Simulation summary

According to r²SCAN, Sc4Ga3Sn in Imm2 has a volume per atom of 21 Å3/atom.
According to HSEsol, LiSbS in P4/nmm has a mass per unit volume of 4.00 g cm⁻³ and an energy above the lowest-energy combination of other phases of 44 meV atom⁻¹.
At the G0W0 from r2SCAN (with r2SCAN's spin-orbit coupling added) level, Ca4ZnO5 in I4 shows a calculated minimum direct band gap (G0W0+SOC) of 5.54 eV and a calculated difference between the direct and fundamental band gaps (G0W0+SOC) of 0.07 eV.
According to r2SCAN+rVV10, Zn2Ge2As3P in C2 has a shear modulus μ of 47 GPa and a Young's modulus E of 116 GPa.
At the r²SCAN level, Sc5Ga2Sb2 in Cmce shows a vF (rms) of 1.78 10⁵ m/s, a plasma frequency along the a axis of 0.82 eV, an intraband plasma frequency for b-axis polarisation of 1.30 eV and a Drude plasma frequency for E ∥ c of 1.44 eV.
According to HSE06 with spin-orbit coupling, AgMg2AlTe4 in I-42m has a minimum direct gap minus fundamental gap from HSE06 with spin-orbit coupling of 0.00 eV and a HSE06 band gap reduction due to spin-orbit coupling of 0.23 eV.
At the r²SCAN level, SrAu9Zn3 in C2/m shows a volume per atom of 18 Å3/atom.
At the r²SCAN level, Ti6TlBi in Pm-3 shows a shear modulus μ of 59 GPa and a Young's modulus E of 149 GPa.
At the r²SCAN level, SrGa2As2O7 in R32 shows a magnetic moment per atom of 0.0 Bohr magnetons per atom.
At the G0W0 from r2SCAN level, TlPb2Se3 in P-3m1 shows a reduction in band dispersion at EF by G₀W₀ corrections to r²SCAN of 0.00 %, an occupied bandwidth from G₀W₀ on top of r²SCAN of 6.00 eV and a Z(EF) from r2SCAN-based G0W0 of 0.708.
At the r²SCAN level, ScTaN2 in R-3m shows a bulk modulus of 281 GPa.
At the DD-RSH-CAM with spin-orbit coupling level, ZrSnO4 in Cmmm shows a calculated band gap of 5.2 eV.
According to Boltzmann equation in r2SCAN, low cristobalite (silicon dioxide) has a r2SCAN BTE coherent share of κ_lat at 300 K of 17.17 %, a max-to-min anisotropy ratio of the phonon thermal conductivity at 300 K from r²SCAN BTE calculations of 1.05, a lattice contribution to the thermal conductivity along the least conducting axis at 300 K, calculated by solving the BTE with the r²SCAN functional of 4.50 W/(m·K), a r2SCAN Boltzmann-equation mean phonon linewidth relative to frequency at 300 K of 6.42 % and a mean phonon thermal conductivity at 300 K calculated with the r2SCAN functional of 4.65 W/(m·K). As measured, SiO2 (P41212) has a thermal conductivity of 6 W/(m K) (α-cristobalite, 298 K, approximate value).
According to a fit to the RPA's screening (on r2SCAN's bands), NaGaTe2 in I4/mcm has a range-separation parameter of 1.14 Å⁻¹.
According to r2SCAN+rVV10, the (010) face of sillimanite (Al2SiO5) has a surface formation energy of 0.9 J/m2.
At the r²SCAN level, NaY2RuO6 in P21/c shows a magnetic moment per atom of 0.0 Bohr magnetons per atom.
At the PBEsol level, CaCr4C4 in I4/m shows a bulk modulus of 209 GPa.
According to G0W0 from PBEsol, Heusler Co2FeGa has an electron lifetime at 2 eV (G0W0 on PBEsol) of 4.1 fs, an electron inelastic mean free path at 2 eV (G0W0 on top of PBEsol) of 3.7 nm, an electron inelastic mean free path at 5 eV (G0W0 on top of PBEsol) of 1.3 nm, a hole lifetime at 2 eV (G0W0 on PBEsol) of 4.5 fs, a hot-hole inelastic scattering length at 2 eV by G0W0 starting from PBEsol of 0.6 nm and an IMFP of majority-spin electrons relative to minority-spin electrons at 2 eV (single-shot GW, PBEsol orbitals) of 4.6.
According to r²SCAN, NbNi5Cu2 in I4/mmm has a current spin polarization P (majority minus minority) of 2 %, a smallest unscreened plasma frequency for any polarisation direction of 3.15 eV, a maximum plasma frequency over all directions of 3.49 eV, an electron mean free path–resistivity product λρ_0 of 13.2 10⁻¹⁶ Ω m², a (ρλ)_min (best transport axis) of 11.9 10⁻¹⁶ Ω m² and a resistivity–mean free path product along the least favorable axis of 14.1 10⁻¹⁶ Ω m².
At the r²SCAN level, LuAsO4 in I41/a shows a LTC in the direction of easiest heat flow at 300 K from the phonon Boltzmann equation at the r2SCAN level of 10.41 W/(m·K).
According to r2SCAN+U, SrNi4O8 in R-3m has a shear modulus μ of 53 GPa and a Young's modulus E of 135 GPa.
According to r2SCAN's bands fitted to HSE06's (with spin-orbit coupling), CuHg2AlTe4 in I-4 (temperature: 300, bands: hse06, carriers: holes, doping: 19) has an Eg used (HSE06+SOC) of 0.80 eV.
At the r²SCAN level, LiGa3P2Se2 in Fmm2 shows a mass per unit volume of 4.17 g cm⁻³ and a cohesive energy (E_coh) of 3.41 eV per atom.
At the r²SCAN level, Sr2ZnOsO6 in P21/c shows a mass per unit volume of 7.08 g cm⁻³, an energy above the lowest-energy combination of other phases of -3 meV atom⁻¹, a cohesive energy (E_coh) of 5.18 eV per atom and a Fermi-level density of states of 0.43 per eV per atom.